DFT results

| Crystal | Symmetry | Functional | Magnetic moment [μB per atom] |
|---|---|---|---|
| monoclinic MnCo2SiO6 | P2/c | r²SCAN+U | 0.3 |